Simulation summary

Compound; Case; Functional; Remark; Log10 of the uptake rate on TiN(100) over that on SiO2 (150 °C); Log10 of the uptake rate on TiN(100) over that on SiO2 (250 °C)
pristine TiN(100) against an amorphous SiO2 surface carrying 4.1 OH groups per nm²; "initial uptake of Mo(C6H6)2 after the inhibitor bis(dimethylamino)dimethylsilane (100 Pa; a layer with a one-molecule gap in each cell wherever it stays), gas-phase precursor at a pressure of 10 Pa"; transition-state theory on rev-vdW-DF2//r2SCAN+rVV10 (no better than guessing on published processes); "this method missed its lab check on sticking probabilities; first steps on ideal surfaces, not a film's selectivity; one patch of a glass that a learned potential made; the slab has a lower form; this approach missed its lab check on selectivity; uptake on SiO2 is rough; uptake on TiN(100) is rough"; 11.1; 9.2